Computed values

Task: estimate the r²SCAN result for an O atom (neighbours Zn at 1.97 Å (which has 3 O), Zn at 1.99 Å (4 O), Zn at 2.00 Å (4 O), In at 2.34 Å (5 O); 2.97 Å from the defect) at an O vacancy (charge +1; the missing O was bonded to 1 In and 2 Zn; nearest metals Zn at 1.7 Å, Zn at 1.9 Å, In at 2.1 Å, Zn at 3.4 Å and Zn at 3.5 Å) in amorphous InZnO_x (In/Zn = 1/1) (remark: not checked against measurements; a learned potential made the glass; this form is never the stable one in HSE06).
Answer: isotropic ¹⁷O hyperfine coupling -14.1 MHz, principal ¹⁷O hyperfine value (smallest in size) -5.8 MHz, principal ¹⁷O hyperfine value (middle in size) -5.9 MHz and principal ¹⁷O hyperfine value (largest in size) -30.7 MHz

Q: What does r²SCAN give for an O atom (neighbours Ga at 1.92 Å (which has 4 O), Zn at 2.16 Å (5 O), In at 2.24 Å (6 O), In at 2.28 Å (6 O); 2.48 Å from the defect) at interstitial H (charge 0; as H on metal; nearest metals Zn at 1.7 Å, In at 2.7 Å, In at 2.9 Å, Zn at 2.9 Å and In at 3.5 Å) in amorphous mixed oxide of indium, gallium and zinc in the atomic proportions 5:1:3 (remark: a learned potential made the glass; the structure isn't a minimum in HSE06; this form is never the stable one in HSE06)?
A: The isotropic ¹⁷O hyperfine coupling is -44.6 MHz, the principal ¹⁷O hyperfine value (smallest in size) is -30.3 MHz, the principal ¹⁷O hyperfine value (middle in size) is -30.5 MHz and the principal ¹⁷O hyperfine value (largest in size) is -72.9 MHz.

Task: estimate the r²SCAN result for an O atom (neighbours Zn at 2.04 Å (which has 5 O), In at 2.10 Å (5 O), In at 2.15 Å (6 O); 3.18 Å from the defect) at an O vacancy (charge +1; the missing O was bonded to 2 In and 1 Zn; nearest metals Zn at 1.7 Å, In at 2.1 Å, In at 2.1 Å, Zn at 2.9 Å and Zn at 3.2 Å) in amorphous InZnO_x (In/Zn = 1/2) (remark: not checked against measurements; a learned potential made the glass; this form is never the stable one in HSE06).
Answer: isotropic ¹⁷O hyperfine coupling -28.0 MHz, principal ¹⁷O hyperfine value (smallest in size) -14.7 MHz, principal ¹⁷O hyperfine value (middle in size) -15.0 MHz and principal ¹⁷O hyperfine value (largest in size) -54.2 MHz

Task: estimate the r²SCAN result for an O atom (neighbours Ga at 1.91 Å (which has 3 O), Zn at 2.12 Å (4 O), In at 2.21 Å (4 O), In at 2.27 Å (5 O); 2.45 Å from the defect) at an O vacancy (charge +1; the missing O was bonded to 2 In and 1 Ga; nearest metals Ga at 1.7 Å, In at 2.0 Å, In at 2.3 Å, Ga at 3.3 Å and Zn at 3.8 Å) in a-InGaZnO₄ at a low density of 4.75 g/cm³ (remark: not checked against measurements; a learned potential made the glass; this form is never the stable one in HSE06).
Answer: isotropic ¹⁷O hyperfine coupling -81.0 MHz, principal ¹⁷O hyperfine value (smallest in size) -68.0 MHz, principal ¹⁷O hyperfine value (middle in size) -69.0 MHz and principal ¹⁷O hyperfine value (largest in size) -105 MHz